{"formula": "tetragonal Sr₄ZnCdGe₄O₂S₁₂", "sg": "P4̄, No. 81", "xc": "r²SCAN", "Hill shear modulus [GPa]": 21.97, "isotropic Young's modulus in the Voigt–Reuss–Hill (VRH) scheme [GPa]": 57.02, "Sr₂ZnGe₂OS₆–Sr₂CdGe₂OS₆ mixing energy (P4̄21m endmembers as reference) [meV/atom]": 1.083, "Poisson's ratio (Voigt–Reuss–Hill average)": 0.298, "longitudinal sound velocity v_l (polycrystalline) [km/s]": 4.597, "transverse elastic wave velocity in the polycrystal [km/s]": 2.466}
{"formula": "triclinic CaMg₂Cu₂", "sg": "P1̄, No. 2", "xc": "MACE-MPA-0 (machine-learned potential)", "Hill shear modulus [GPa]": 17.93, "isotropic Young's modulus in the Voigt–Reuss–Hill (VRH) scheme [GPa]": 46.57, "Poisson's ratio (Voigt–Reuss–Hill average)": 0.299, "longitudinal sound velocity v_l (polycrystalline) [km/s]": 4.360, "transverse elastic wave velocity in the polycrystal [km/s]": 2.335, "elastic Debye temperature θ_D [K]": 277.9}
{"formula": "orthorhombic Ti₃Pt₃Ge₂Si", "sg": "Imm2, No. 44", "xc": "MACE-MPA-0 (machine-learned potential)", "Hill shear modulus [GPa]": 57.11, "isotropic Young's modulus in the Voigt–Reuss–Hill (VRH) scheme [GPa]": 153.7, "Poisson's ratio (Voigt–Reuss–Hill average)": 0.346, "longitudinal sound velocity v_l (polycrystalline) [km/s]": 5.074, "transverse elastic wave velocity in the polycrystal [km/s]": 2.463, "elastic Debye temperature θ_D [K]": 316.3}
{"formula": "triclinic Pb₂ZnSnSe₂Te₂", "sg": "P1̄, No. 2", "xc": "MACE-MPA-0 (machine-learned potential)", "Hill shear modulus [GPa]": 15.15, "isotropic Young's modulus in the Voigt–Reuss–Hill (VRH) scheme [GPa]": 40.06, "maximum phonon frequency at Γ (simulation cell) [cm⁻¹]": 137.1, "Poisson's ratio (Voigt–Reuss–Hill average)": 0.322, "longitudinal sound velocity v_l (polycrystalline) [km/s]": 2.849, "transverse elastic wave velocity in the polycrystal [km/s]": 1.459}
{"formula": "monoclinic CaPb₂SnTe₂S₂", "sg": "P2/m, No. 10", "xc": "MACE-MPA-0 (machine-learned potential)", "Hill shear modulus [GPa]": 21.55, "isotropic Young's modulus in the Voigt–Reuss–Hill (VRH) scheme [GPa]": 55.26, "maximum phonon frequency at Γ (simulation cell) [cm⁻¹]": 193.2, "Poisson's ratio (Voigt–Reuss–Hill average)": 0.282, "longitudinal sound velocity v_l (polycrystalline) [km/s]": 3.417, "transverse elastic wave velocity in the polycrystal [km/s]": 1.884}
{"formula": "monoclinic Mg₃ZnS₃Te", "sg": "Pm, No. 6", "xc": "PET-MAD-S 1.6 (machine-learned potential)", "Hill shear modulus [GPa]": 19.06, "isotropic Young's modulus in the Voigt–Reuss–Hill (VRH) scheme [GPa]": 51.21, "maximum phonon frequency at Γ (simulation cell) [cm⁻¹]": 336.8, "Poisson's ratio (Voigt–Reuss–Hill average)": 0.344, "longitudinal sound velocity v_l (polycrystalline) [km/s]": 5.078, "transverse elastic wave velocity in the polycrystal [km/s]": 2.478}
{"formula": "orthorhombic Ag₂GeS₂Se", "sg": "Cmc2₁, No. 36", "xc": "GGA-PBEsol", "Hill shear modulus [GPa]": 15.99, "isotropic Young's modulus in the Voigt–Reuss–Hill (VRH) scheme [GPa]": 44.14, "Poisson's ratio (Voigt–Reuss–Hill average)": 0.380, "longitudinal sound velocity v_l (polycrystalline) [km/s]": 3.966, "transverse elastic wave velocity in the polycrystal [km/s]": 1.745}
{"formula": "monoclinic CdHg₆SeTeS₅", "sg": "Cm, No. 8", "xc": "Stillinger-Weber (force field)", "Hill shear modulus [GPa]": 22.92, "isotropic Young's modulus in the Voigt–Reuss–Hill (VRH) scheme [GPa]": 61.10, "maximum phonon frequency at Γ (simulation cell) [cm⁻¹]": 348.1, "CdHg₆SeTe₆–CdHg₆SeS₆ mixing energy (Imm2 endmembers as reference) [meV/atom]": 6.293, "Poisson's ratio (Voigt–Reuss–Hill average)": 0.333, "longitudinal sound velocity v_l (polycrystalline) [km/s]": 3.487}
{"formula": "monoclinic K₂PbSnGeSe₄", "sg": "Cm, No. 8", "xc": "MACE-MPA-0 (machine-learned potential)", "Hill shear modulus [GPa]": 7.54, "isotropic Young's modulus in the Voigt–Reuss–Hill (VRH) scheme [GPa]": 19.84, "maximum phonon frequency at Γ (simulation cell) [cm⁻¹]": 204.3, "K₂PbSn₂Se₄–K₂PbGe₂Se₄ mixing energy (C2/m endmembers as reference) [meV/atom]": 0.581, "Poisson's ratio (Voigt–Reuss–Hill average)": 0.316, "longitudinal sound velocity v_l (polycrystalline) [km/s]": 2.443}
{"formula": "ScIn2AlN4", "sg": "I-4", "xc": "PET-OMat-S (machine-learned potential)", "Hill shear modulus [GPa]": 59.21, "isotropic Young's modulus in the Voigt–Reuss–Hill (VRH) scheme [GPa]": 155.4, "single-crystal elastic constant C11 [GPa]": 185.6, "single-crystal elastic constant C12 [GPa]": 113.3, "single-crystal elastic constant C13 [GPa]": 113.5, "single-crystal elastic constant C33 [GPa]": 190.2}
{"formula": "YNb2O6", "sg": "C2/m", "xc": "SevenNet-0 (machine-learned potential)", "Hill shear modulus [GPa]": 27.99, "isotropic Young's modulus in the Voigt–Reuss–Hill (VRH) scheme [GPa]": 77.01, "Poisson's ratio (Voigt–Reuss–Hill average)": 0.376, "longitudinal sound velocity v_l (polycrystalline) [km/s]": 5.366, "transverse elastic wave velocity in the polycrystal [km/s]": 2.394, "elastic Debye temperature θ_D [K]": 333.6}
{"formula": "antiperovskite Sr3SnO", "sg": "Pm-3m", "xc": "GGA-PBEsol", "remark": "doubtful", "Hill shear modulus [GPa]": 38.98, "isotropic Young's modulus in the Voigt–Reuss–Hill (VRH) scheme [GPa]": 92.30, "Poisson's ratio (Voigt–Reuss–Hill average)": 0.184, "longitudinal sound velocity v_l (polycrystalline) [km/s]": 4.499, "transverse elastic wave velocity in the polycrystal [km/s]": 2.800, "elastic Debye temperature θ_D [K]": 308.0}
{"formula": "tetragonal Li₂BeGeSe₄", "sg": "I4̄, No. 82", "xc": "r²SCAN", "Hill shear modulus [GPa]": 21.05, "isotropic Young's modulus in the Voigt–Reuss–Hill (VRH) scheme [GPa]": 54.19, "single-crystal elastic constant C11 [GPa]": 65.27, "single-crystal elastic constant C12 [GPa]": 23.88, "single-crystal elastic constant C13 [GPa]": 36.98, "single-crystal elastic constant C33 [GPa]": 55.81}
{"formula": "hexagonal ZrAuIn", "sg": "P6̄2m, No. 189", "xc": "PET-OMat-S (machine-learned potential)", "Hill shear modulus [GPa]": 44.14, "isotropic Young's modulus in the Voigt–Reuss–Hill (VRH) scheme [GPa]": 116.9, "single-crystal elastic constant C11 [GPa]": 166.5, "single-crystal elastic constant C12 [GPa]": 67.71, "single-crystal elastic constant C13 [GPa]": 99.06, "single-crystal elastic constant C33 [GPa]": 134.5}
{"formula": "monoclinic GeO₂ (germanium oxide)", "sg": "C2/m, No. 12", "xc": "r²SCAN", "Hill shear modulus [GPa]": 99.46, "isotropic Young's modulus in the Voigt–Reuss–Hill (VRH) scheme [GPa]": 255.2, "Poisson's ratio (Voigt–Reuss–Hill average)": 0.283, "longitudinal sound velocity v_l (polycrystalline) [km/s]": 7.460, "transverse elastic wave velocity in the polycrystal [km/s]": 4.104, "elastic Debye temperature θ_D [K]": 636.2, "experiment": "GeO2 (amorphous): Poisson's ratio = 0.192, longitudinal speed of sound = 3.61 km/s (290 K); GeO2 (amorphous, vitreous): Young's modulus = 43.3 GPa (298 K); GeO2 (rutile, P42/mnm): transverse speed of sound = 4.902 km/s (293 K, Hill average of single-crystal elastic constants, ultrasonic pulse), Debye temperature = 773.3 K (293 K, from elastic constants, Hill average of single-crystal elastic constants, ultrasonic pulse); GeO2 (tetragonal, P42/mnm): shear modulus = 150 GPa"}
{"formula": "orthorhombic FeCo₄Pd₄Pt", "sg": "Pmm2, No. 25", "xc": "EAM (force field)", "Hill shear modulus [GPa]": 62.97, "isotropic Young's modulus in the Voigt–Reuss–Hill (VRH) scheme [GPa]": 170.5, "maximum phonon frequency at Γ (simulation cell) [cm⁻¹]": 256.9, "FeCo₄Pt₅–FeCo₄Pd₅ mixing energy (Pmmm endmembers as reference) [meV/atom]": 3.196, "Poisson's ratio (Voigt–Reuss–Hill average)": 0.354, "longitudinal sound velocity v_l (polycrystalline) [km/s]": 4.910}
{"formula": "triclinic SmLu₃S₈", "sg": "P1, No. 1", "xc": "SevenNet-0 (machine-learned potential)", "Hill shear modulus [GPa]": 32.99, "isotropic Young's modulus in the Voigt–Reuss–Hill (VRH) scheme [GPa]": 87.44, "maximum phonon frequency at Γ (simulation cell) [cm⁻¹]": 404.9, "LuS₂–SmS₂ mixing energy (P21/c endmembers as reference) [meV/atom]": 5.006, "Poisson's ratio (Voigt–Reuss–Hill average)": 0.326, "longitudinal sound velocity v_l (polycrystalline) [km/s]": 4.417}
{"formula": "hexagonal La₃MnGaS₇", "sg": "P6₃, No. 173", "xc": "r²SCAN", "remark": "not the ground state", "Hill shear modulus [GPa]": 29.32, "isotropic Young's modulus in the Voigt–Reuss–Hill (VRH) scheme [GPa]": 75.28, "single-crystal elastic constant C11 [GPa]": 107.0, "single-crystal elastic constant C12 [GPa]": 35.54, "single-crystal elastic constant C13 [GPa]": 46.34, "single-crystal elastic constant C33 [GPa]": 64.23}
{"formula": "AgAlTeSe", "sg": "I212121", "xc": "HSE06", "Hill shear modulus [GPa]": 17.94, "isotropic Young's modulus in the Voigt–Reuss–Hill (VRH) scheme [GPa]": 48.01, "AgAlSe₂–AgAlTe₂ mixing energy (P4̄m2 endmembers as reference) [meV/atom]": 8.507, "Poisson's ratio (Voigt–Reuss–Hill average)": 0.339, "longitudinal sound velocity v_l (polycrystalline) [km/s]": 3.781, "transverse elastic wave velocity in the polycrystal [km/s]": 1.868}
{"formula": "orthorhombic CrGe₂", "sg": "Pnma, No. 62", "xc": "PET-OMat-S (machine-learned potential)", "Hill shear modulus [GPa]": 98.32, "isotropic Young's modulus in the Voigt–Reuss–Hill (VRH) scheme [GPa]": 243.2, "Poisson's ratio (Voigt–Reuss–Hill average)": 0.237, "longitudinal sound velocity v_l (polycrystalline) [km/s]": 6.157, "transverse elastic wave velocity in the polycrystal [km/s]": 3.615, "elastic Debye temperature θ_D [K]": 489.1}
{"formula": "trigonal SrLaCu₂As₂", "sg": "P3̄m1, No. 164", "xc": "PET-MAD-S 1.6 (machine-learned potential)", "Hill shear modulus [GPa]": 42.51, "isotropic Young's modulus in the Voigt–Reuss–Hill (VRH) scheme [GPa]": 105.3, "single-crystal elastic constant C11 [GPa]": 144.2, "single-crystal elastic constant C12 [GPa]": 45.26, "single-crystal elastic constant C13 [GPa]": 36.79, "single-crystal elastic constant C33 [GPa]": 93.24}
{"formula": "rhombohedral La₄InGa₂", "sg": "R3̄m, No. 166", "xc": "PET-OMat-S (machine-learned potential)", "Hill shear modulus [GPa]": 10.24, "isotropic Young's modulus in the Voigt–Reuss–Hill (VRH) scheme [GPa]": 28.33, "single-crystal elastic constant C11 [GPa]": 59.25, "single-crystal elastic constant C12 [GPa]": 39.91, "single-crystal elastic constant C13 [GPa]": 22.58, "single-crystal elastic constant C33 [GPa]": 76.15}
{"formula": "orthorhombic Sc₃S₄", "sg": "Cmmm, No. 65", "xc": "SevenNet-0 (machine-learned potential)", "Hill shear modulus [GPa]": 32.06, "isotropic Young's modulus in the Voigt–Reuss–Hill (VRH) scheme [GPa]": 82.20, "Poisson's ratio (Voigt–Reuss–Hill average)": 0.282}
{"formula": "ZrNb2V3Ir2", "sg": "C2", "xc": "PET-MAD-S 1.6 (machine-learned potential)", "Hill shear modulus [GPa]": 84.04, "isotropic Young's modulus in the Voigt–Reuss–Hill (VRH) scheme [GPa]": 218.6, "maximum phonon frequency at Γ (simulation cell) [cm⁻¹]": 309.8, "ZrNb₅Ir₂–ZrV₅Ir₂ mixing energy (P4̄m2 endmembers as reference) [meV/atom]": 12.98, "Poisson's ratio (Voigt–Reuss–Hill average)": 0.300, "longitudinal sound velocity v_l (polycrystalline) [km/s]": 5.250}
{"formula": "tetragonal Zr₂Ge", "sg": "P4/nmm, No. 129", "xc": "PET-MAD-S 1.6 (machine-learned potential)", "Hill shear modulus [GPa]": 39.45, "isotropic Young's modulus in the Voigt–Reuss–Hill (VRH) scheme [GPa]": 105.3, "single-crystal elastic constant C11 [GPa]": 124.8, "single-crystal elastic constant C12 [GPa]": 100.1, "single-crystal elastic constant C13 [GPa]": 75.00, "single-crystal elastic constant C33 [GPa]": 213.8}
{"formula": "cubic Mn₄Rh₄Co₃IrSi₄", "sg": "P4̄3m, No. 215", "xc": "PET-OMat-S (machine-learned potential)", "Hill shear modulus [GPa]": 74.62, "isotropic Young's modulus in the Voigt–Reuss–Hill (VRH) scheme [GPa]": 199.7, "maximum phonon frequency at Γ (simulation cell) [cm⁻¹]": 364.0, "MnRhCoSi–MnRhIrSi mixing energy (F4̄3m endmembers as reference) [meV/atom]": -4.135, "Poisson's ratio (Voigt–Reuss–Hill average)": 0.338, "longitudinal sound velocity v_l (polycrystalline) [km/s]": 5.783}
{"formula": "Mo2Pt4Ni3", "sg": "C2/m", "xc": "MACE-MPA-0 (machine-learned potential)", "Hill shear modulus [GPa]": 107.0, "isotropic Young's modulus in the Voigt–Reuss–Hill (VRH) scheme [GPa]": 284.1, "maximum phonon frequency at Γ (simulation cell) [cm⁻¹]": 212.1, "Poisson's ratio (Voigt–Reuss–Hill average)": 0.327, "longitudinal sound velocity v_l (polycrystalline) [km/s]": 5.246, "transverse elastic wave velocity in the polycrystal [km/s]": 2.659}
{"formula": "monoclinic ordered Zn₀.₇₅Hg₀.₂₅Se", "sg": "Cm, No. 8", "xc": "MACE-MPA-0 (machine-learned potential)", "Hill shear modulus [GPa]": 20.01, "isotropic Young's modulus in the Voigt–Reuss–Hill (VRH) scheme [GPa]": 53.14, "maximum phonon frequency at Γ (simulation cell) [cm⁻¹]": 198.1, "ZnSe–HgSe mixing energy (P63mc endmembers as reference) [meV/atom]": 20.62, "Poisson's ratio (Voigt–Reuss–Hill average)": 0.328, "longitudinal sound velocity v_l (polycrystalline) [km/s]": 3.663}
{"formula": "orthorhombic NbIrB₃", "sg": "Cmcm, No. 63", "xc": "PET-MAD-S 1.6 (machine-learned potential)", "Hill shear modulus [GPa]": 136.7, "isotropic Young's modulus in the Voigt–Reuss–Hill (VRH) scheme [GPa]": 351.9, "Poisson's ratio (Voigt–Reuss–Hill average)": 0.287, "longitudinal sound velocity v_l (polycrystalline) [km/s]": 6.434, "transverse elastic wave velocity in the polycrystal [km/s]": 3.518, "elastic Debye temperature θ_D [K]": 550.6}
{"formula": "A15 Nb₃Rh", "xc": "MACE-MPA-0 (machine-learned potential)", "Hill shear modulus [GPa]": 77.16, "isotropic Young's modulus in the Voigt–Reuss–Hill (VRH) scheme [GPa]": 204.4, "single-crystal elastic constant C11 [GPa]": 327.6, "single-crystal elastic constant C12 [GPa]": 127.5, "single-crystal elastic constant C44 [GPa]": 64.79, "Poisson's ratio (Voigt–Reuss–Hill average)": 0.325}
{"formula": "rhombohedral Ba₃Ca₃AsP₅", "sg": "R3, No. 146", "xc": "MACE-MPA-0 (machine-learned potential)", "Hill shear modulus [GPa]": 26.27, "isotropic Young's modulus in the Voigt–Reuss–Hill (VRH) scheme [GPa]": 65.98, "maximum phonon frequency at Γ (simulation cell) [cm⁻¹]": 293.6, "BaCaAs₂–BaCaP₂ mixing energy (P6̄m2 endmembers as reference) [meV/atom]": 5.564, "Poisson's ratio (Voigt–Reuss–Hill average)": 0.256, "longitudinal sound velocity v_l (polycrystalline) [km/s]": 4.703}
{"formula": "Pb2Sn2SeTe3", "sg": "R-3m", "xc": "GGA-PBEsol", "Hill shear modulus [GPa]": 29.27, "isotropic Young's modulus in the Voigt–Reuss–Hill (VRH) scheme [GPa]": 72.84, "single-crystal elastic constant C11 [GPa]": 85.04, "single-crystal elastic constant C12 [GPa]": 21.34, "single-crystal elastic constant C13 [GPa]": 36.53, "single-crystal elastic constant C33 [GPa]": 68.64}